Calculated properties

According to r²SCAN, Cs3Rb(O2)2 in #5 has an electronic dielectric permittivity ε_el (r2SCAN meta-GGA) of 2.98.

According to r²SCAN, Li2HgO2 in I4/mmm has an electronic dielectric permittivity ε_el (r2SCAN meta-GGA) of 3.40.

At the r²SCAN level, CuGaSnS4 in #82 shows an electronic dielectric permittivity ε_el (r2SCAN meta-GGA) of 7.04.

At the r²SCAN level, vacancy-ordered double perovskite potassium hexachlorotitanate(IV) shows an electronic dielectric permittivity ε_el (r2SCAN meta-GGA) of 3.34.

According to r²SCAN, CsAg2PS4 in #5 has an electronic dielectric permittivity ε_el (r2SCAN meta-GGA) of 5.01.

According to r²SCAN, AgMgF3 in #148 has an electronic dielectric permittivity ε_el (r2SCAN meta-GGA) of 2.43.

According to r²SCAN, KH2F3 in #71 has an electronic dielectric permittivity ε_el (r2SCAN meta-GGA) of 1.65.

According to r²SCAN, LuSc(BO3)2 in P21/c has an electronic dielectric permittivity ε_el (r2SCAN meta-GGA) of 3.45.

According to r²SCAN, Hg3SbS4Cl in #160 has an electronic dielectric permittivity ε_el (r2SCAN meta-GGA) of 6.26.

At the r²SCAN level, Ti2NbO2N3 in #36 shows an electronic dielectric permittivity ε_el (r2SCAN meta-GGA) of 9.40.

At the r²SCAN level, potassium lanthanum tetrafluoride (KLaF4) in #141 shows an electronic dielectric permittivity ε_el (r2SCAN meta-GGA) of 2.24.

At the r²SCAN level, AgGaTeSe in #33 shows an electronic dielectric permittivity ε_el (r2SCAN meta-GGA) of 8.33.